Crystal & Symmetry & Theory & Remark & Calculated band gap [eV] \\
\hline
KCr$_5$Te$_8$ (potassium chromium telluride) & #12 & HSE06 & - & 0.00 \\
double perovskite Mn$_2$FeReO$_6$ & - & HSE06 & - & 0.91 \\
BaCu4TiO(PO4)4 & P4/nmm & HSE06 & - & 4.14 \\
Ba$_2$FeF$_6$ (barium iron fluoride) & #64 & HSE06 & - & 4.49 \\
HF & Cmcm & HSE06 & - & 9.77 \\
LuBi3O4Cl4 & Amm2 & HSE06 & - & 3.85 \\
RbTlCl$_3$ (rubidium thallium chloride) & #148 & HSE06 & - & 2.23 \\
Pb5AuCl12 & C2/m & r2SCAN+rVV10 & - & 0.83 \\
CeCd(AsO$_4$)$_2$ & #119 & HSE06 & - & 3.36 \\
Rb$_3$Dy$_3$ZrS$_8$ (rubidium dysprosium zirconium sulfide) & #166 & HSE06 & 4f levels left out & 2.73 \\
Li2CeBr6 & P-31c & r2SCAN+rVV10 & - & 1.48 \\
CaMg$_2$BiP (calcium magnesium bismuth phosphide) & #156 & HSE06 & - & 1.20 \\
GeSF$_2$ & #52 & r2SCAN+rVV10 & - & 3.42 \\
RbLuMnS$_3$ (rubidium lutetium manganese sulfide) & #63 & HSE06 & - & 3.22 \\
Hg-1223 (Ba$_2$Ca$_2$Cu$_3$HgO$_8$) & #123 & HSE06 & - & 1.37 \\
Mn2Fe3Ti(PO4)6 & P1 & r2SCAN+U & - & 0.09 \\
intermetallic Zn$_{15}$Ga & #187 & r2SCAN & - & 0.00 \\
NH4HS2O7 & P21/c & HSE06 & - & 7.60 \\
Cu$_2$AlTe$_3$ (copper aluminum telluride) & #9 & HSE06 & - & 0.00 \\
Mg5ZnO6 & C2/m & GW (G₀W₀@r2SCAN) & - & 6.73 \\
MnGa2O4 & I-4 & r2SCAN+U & - & 1.98 \\
InGaTiF$_6$ (indium gallium titanium fluoride) & #5 & HSE06 & - & 2.85 \\
Tl$_2$PbInBr$_6$ (thallium lead indium bromide) & #146 & HSE06 & - & 0.46 \\
Ca$_4$AsSe$_2$I & #10 & HSE06 & - & 1.28 \\